First-principles data

Crystal; Symmetry; Case; Method; Remark; Result
FeCo4Al5; P4/mmm; (110) surface, 6.0 Å film; SevenNet-0 (machine-learned potential); -; surface energy 2.06 J/m²
K2PtTe2; C2/m; Va_{Pt}^{0}, 35-atom cell, from the pure elements; LDA; doubtful: it includes the strain energy of another functional's geometry; formation energy 1.92 eV
pilsenite (Bi4Te3); R-3m; Cd_{Bi} (3-fold site), 1 in 16; HSE06; doubtful: it includes the strain energy of another functional's geometry; substitution energy 1.09 eV
C5Hf4Ti; I4/m; Ta_{Ti}, 1 in 4; PET-OMat-S (machine-learned potential); -; substitution energy -0.34 eV
Al2OY4; I4/mmm; (100) facet, 6.8 Å film; r²SCAN; -; "mean distance to the nearest neighbour 2.647 Å; distance between the film's outermost nuclei 4.955 Å; shortest distance between two atoms 2.280 Å"
Al6CrTi; P4/mmm; Al_{Ti}^{0}, 32-atom cell; GGA-PBEsol; -; "density of states within about 0.4 eV of the Fermi level 0.465 states/eV per atom; spin polarisation near the Fermi level 11.37 %; net spin moment of the cell 6.405 μB; largest spin moment on one atom 1.820 μB"
TlPO4 (thallium(III) phosphate); Cmcm; Sn_{Tl}, 1 in 6; BLYP; doubtful: it includes the strain energy of another functional's geometry; substitution energy -2.12 eV
CoPd; -; (0001) film, about 8 Å thick ({111} on the underlying cubic axes); rMS-RPBEl; -; "density of states within about 0.2 eV of the Fermi level 0.782 states/eV per atom; spin polarisation near the Fermi level -47.15 %; largest spin moment on one atom 2.003 μB"
Co2Ge2La2N; C2/m; (010) facet, 3.9 Å film; GGA-PBEsol; -; density of states within about 0.2 eV of the Fermi level 0.736 states/eV per atom
AlAsIn2Sb2; Pm; -; r²SCAN; -; "calculated widest gap near the Fermi level 0.247 eV; calculated gap between filled and empty levels 0.247 eV"
HIOSr; P63mc; (11-20) facet, 8.4 Å film; MACE-MPA-0 (machine-learned potential); -; surface energy 0.30 J/m²
Sc8Ru2ZnCu; I4/mmm; -; GGA-PBEsol; -; volume 19.4 Å³ per atom
Hf2S8TaZr; Cm; Se_{S} (site 6 of 8), 1 in 16; rVV10; -; substitution energy 0.61 eV
HfNiRuSi2; I-4m2; Ni_{Hf}^{0}, 25-atom cell, from the pure elements; HSE06; doubtful: it includes the strain energy of another functional's geometry; formation energy 3.04 eV
Fr2AgAuCl6; I4/mmm; neutral Cl vacancy (next to 1 Ag), 30-atom cell; r²SCAN+rVV10; doubtful; "net spin moment of the cell 0.096 μB; largest spin moment on one atom 0.044 μB"
Nb3Au2; I4/mmm; Pt substituting for Nb (next to 2 Au and 12 Nb), 1 in 15; LDA; -; density of states within about 0.4 eV of the Fermi level 0.733 states/eV per atom
ScRuCo2C; P4/mmm; -; LDA (VWN); -; "density of states within about 0.4 eV of the Fermi level 0.660 states/eV per atom; spin polarisation near the Fermi level -15.14 %; largest spin moment on one atom 0.363 μB"
L12 FeNi3; Pm-3m; Au_{Ni}, 1 in 24; BEEF-vdW; -; "density of states within about 0.4 eV of the Fermi level 0.911 states/eV per atom; spin polarisation near the Fermi level -65.27 %; net spin moment of the cell 37.34 μB; largest spin moment on one atom 2.908 μB"
tungstenite (tungsten disulphide); P63/mmc; Zr_{W}, 1 in 8; r²SCAN+rVV10; -; substitution energy -0.67 eV
In6MgZr; P4/mmm; Ag_{Mg}, 1 in 4; r²SCAN; -; "lattice constant a 6.461 Å; lattice constant c 4.396 Å; mean distance from the doped site to its 12 nearest neighbours 3.159 Å; change in volume per atom -0.258 %"
Sr2BeP2; Cmc21; -; GGA-PBEsol; -; lowest optical phonon at the zone centre (negative if imaginary) 76.75 cm⁻¹
InAl2P2Sb; Imm2; (010) surface, 12.4 Å film; r²SCAN; -; surface energy 0.72 J/m²
K2MnI6; Fm-3m; -; r²SCAN; -; net magnetic moment 0.35 μB per atom
LaNi4Cu; F-43m; Ag substituting for Cu, 1 in 4; r²SCAN; -; density of states within about 0.4 eV of the Fermi level 0.967 states/eV per atom